According to DFT-r2SCAN, Ti$_{3}$NbC$_{2}$P$_{2}$ [P3m1] has an ε$_{2}$ at 0.5 eV excluding the intraband (Drude) term of 47, an ε$_{2}$ at 0.75 eV excluding the intraband (Drude) term of 33, an ε$_{2}$ at 1 eV excluding the intraband (Drude) term of 30, an ε$_{2}$ at 1.25 eV excluding the intraband (Drude) term of 27, an ε$_{2}$ at 1.5 eV excluding the intraband (Drude) term of 24 and an ε$_{2}$ at 2 eV excluding the intraband (Drude) term of 18. At the r2SCAN shifted to the HSE06 gap level, Gd$_{4}$GaSbS$_{9}$ [Aea2] shows a refractive index n (λ → ∞) of 2.65, an optical dielectric constant of 7.00, a refractive index n (λ = 589 nm) of 2.83, an optical anisotropy Δn in the long-wavelength limit of 0.118, a Δn at 589 nm of 0.155 and an Abbe number V$_{d}$ of 11. At the r2SCAN+rVV10 level, Rb$_{4}$SrU$_{3}$S$_{12}$ [Im$\bar{3}$m] shows an energy above hull (E$_{hull}$) of 76 meV/atom, a cohesive energy of 4.54 eV atom⁻¹, a ρ of 4.43 g/cc and an E$_{form}$ (SOC) of -1.549 eV atom⁻¹. According to DFT-r2SCAN, RhIrPt$_{2}$ [R3m] has a real part of the dielectric constant at a wavelength of 633 nm of -28 and an imaginary dielectric function ε$_{2}$(633 nm) of 29. At the r2SCAN shifted to the HSE06 gap+SOC level, W2MoSe6 [P-6m2] shows a real part of the refractive index at 589 nm with the electric field perpendicular to c of 4.54 and a refractive index for 589 nm light polarised parallel to the c-axis of 3.21. At the DFT-r2SCAN level, CrZn$_{7}$ [Fm$\bar{3}$m] shows a second-order elastic constant C$_{11}$ of 135 GPa, a second-order elastic constant C$_{12}$ of 68.9 GPa and a second-order elastic constant C$_{44}$ of 51.3 GPa. At the DFT-r2SCAN level, BaNi$_{4}$P$_{2}$ [R$\bar{3}$m] shows a spectral extent of optical hyperbolicity of 0.00 eV and a mean imaginary part of the interband dielectric function from 800 to 2500 nm of 20. At the DFT-r2SCAN level, Ba$_{2}$UO$_{2}$(PO$_{4}$)$_{2}$ [P$\bar{1}$] shows a second-order elastic constant C$_{44}$ of 29.0 GPa, a second-order elastic constant C$_{55}$ of 32.9 GPa, a second-order elastic constant C$_{66}$ of 19.8 GPa, a second-order elastic constant C$_{14}$ of 8.6 GPa, a second-order elastic constant C$_{15}$ of -2.0 GPa and a second-order elastic constant C$_{16}$ of -5.0 GPa. At the DFT-r2SCAN level, ZrNi$_{4}$Al$_{2}$ [P2$_{1}$/m] shows an electric field gradient V$_{zz}$ at Zr of 8.25 ×10²¹ V/m², an EFG asymmetry (Zr) of 0.29, a Zr quadrupolar coupling constant C$_{Q}$ (absolute value) of 35.1 MHz and a frequency of the uppermost Zr NQR line of 10.4 MHz. According to DFT-r2SCAN, TlPu2S6 [Immm] has a volume magnetization μ$_{0M}$ of 0.47 T and a spin polarization P at the Fermi energy of 100 %. According to DFT-r2SCAN, Pt$_{4}$AlSi [P4/mmm] has an absorption cross section per particle volume (C$_{abs}$/V) for a small sphere immersed in water, 400 to 700 nm of 17 μm²/μm³ and an absorption cross section per particle volume (C$_{abs}$/V) for a small sphere immersed in water, 700 to 1350 nm of 4.3 μm²/μm³. At the r2SCAN+rVV10 level, ZrGeCl$_{6}$ [C2/m] shows a Ge quadrupolar coupling constant C$_{Q}$ (absolute value) of 19.1 MHz and a frequency of the uppermost Ge NQR line of 3.16 MHz. According to DFT-r2SCAN, Ba$_{5}$Cu$_{2}$ [C2/c] has a total magnetic moment per atom of 0.1 μB per atom. According to r2SCAN+rVV10 shifted to the HSE06 gap, C$_{26}$H$_{26}$O$_{8}$ [P$\bar{1}$] has a refractive index n (λ → ∞) of 1.75, an optical dielectric constant of 3.06, a refractive index n (λ = 589 nm) of 1.80, an optical anisotropy Δn in the long-wavelength limit of 0.248, a Δn at 589 nm of 0.282 and an Abbe number V$_{d}$ of 21. According to r2SCAN+rVV10, La3Sb3N [C2/m] has an average Bader volume of La of 23.6 Å3, an average Bader volume of Sb of 39.2 Å3 and an average Bader volume of N of 15.4 Å3. At the r2SCAN+U+rVV10 level, MnAu2Cl8 [C2/c] shows a Θ$_{CW}$ of -2.1 K. According to r2SCAN+U, KCeMo2O8 [P-3m1] has an electron mass m* in the basal (ab) plane of 2.0 m_0 and an electron effective mass along the c axis of 30 m_0. At the r2SCAN+rVV10 level, antifluorite K$_{2}$S shows a pressure derivative of the band gap of 115 meV/GPa, a computed change in band gap per unit volumetric strain of -2.45 eV, a computed logarithmic volume derivative of the minimum direct bandgap of -3.45 eV and a bulk modulus of 21.3 GPa. At the r2SCAN+rVV10 level, MgSb$_{3}$ [Pmm2] shows an unscreened Drude ħω_p of 4.56 eV, a minimum unscreened ħω_p over polarizations of 2.43 eV, a lowest plasmon energy ħω_pl of 14.97 eV, a solar absorptance α$_{s}$ (opaque) of 37 %, a light transmittance τ$_{v}$ of a 10 nm layer of 17 % and a spectral extent of optical hyperbolicity of 0.27 eV. According to DFT-r2SCAN, SrAu$_{10}$Ge$_{2}$ [Fmmm] has a reflectance (λ = 450 nm) of 58 %, a reflectance (λ = 550 nm) of 70 %, a reflectance (λ = 633 nm) of 72 % and a reflectance (λ = 650 nm) of 73 %. According to r2SCAN+rVV10, Ge$_{4}$SiS$_{6}$ [Cc] has a K/G of 2.43, a compressional wave velocity of 2.98 km/s, a speed of sound (transverse waves) of 1.54 km/s, a mean sound velocity v$_{m}$ of 1.72 km/s, a T$_{D}$ of 179 K and a minimal lattice thermal conductivity (k$_{min}$) of 0.41 W/(m·K). At the DFT-r2SCAN level, CaAl$_{2}$ [P6$_{3}$/mmc] shows a DOS at the Fermi level of 0.14 per eV per atom. According to r2SCAN+SOC, Hf(AsO$_{4}$)F [C2/m] has a valence-band spin splitting of 0.00 meV, a spin-splitting coefficient α$_{VB}$ of 0.00 eV Å, a magnitude of the conduction-band spin splitting of 0.00 meV and a linear spin-splitting coefficient of the conduction band of 0.00 eV Å. According to DFT-r2SCAN, La$_{5}$FeAg$_{2}$ [Pbam] has a V/N of 29 Å3/atom.